Calculated properties

compound & case & method & remark & result \\
\hline
TiN (100), bare & reaction SiMe3(OMe) → C4H11OSi* + H* (by C-H scission, with the H going to the surface's N; SiMe3(OMe) = methoxytrimethylsilane), 1.16 nm² periodic slab, gas held at 10 Pa & transition-state theory on r2SCAN+rVV10 & this method missed its lab check on sticking probabilities; the product can fall back, so it assumes a further step that takes 1 s; with estimated vibrations & log10(r_net / s⁻¹) per site at 150 °C, competing reactions neglected -11.9; log10(r_net / s⁻¹) per site at 250 °C, competing reactions neglected -12.5; log10(r_net / s⁻¹) per site at 350 °C, competing reactions neglected -12.8; log10(r_net / s⁻¹) per site at 450 °C, competing reactions neglected -13.0 \\
amorphous SiO2 with 4.1×10¹⁴ OH/cm² & reaction Ru(PhEt)(Et-chd) → Ru(PhEt)* + Et-chd (Ru(PhEt)(Et-chd) = (1-ethyl-1,4-cyclohexadiene)(ethylbenzene)ruthenium) at a full inhibitor layer of acetic acid (bound by AcOH + OH* → C2H3O2* + H2O; 3.4 per nm²), 1.45 nm² periodic slab, gas held at 10 Pa & transition-state theory on HSE06-D3(BJ)//r2SCAN+rVV10 & not checked against measurements; from a constrained structure, not a true saddle; one patch of a glass that a learned potential made; the constraint may raise the top; the slab has a lower form; the true top may be higher; with estimated vibrations & log10(r_net / s⁻¹) per site at 150 °C, competing reactions neglected -28.9; log10(r_net / s⁻¹) per site at 250 °C, competing reactions neglected -23.8; log10(r_net / s⁻¹) per site at 350 °C, competing reactions neglected -20.3 \\